Compound; System; Theory; Remark; Adsorption energy (negative values indicate binding) [eV]; Adsorption energy difference from the bare surface (positive if weaker) [eV]
CH₄ adsorbed on Ru(0001) already carrying 13.8 CH adsorbates per square nanometre; cell cross-section 1.02 nm^2; optB88-vdW//rev-vdW-DF2; the same calculation in rev-vdW-DF2 missed its lab check on clean surfaces; -0.19; -0.03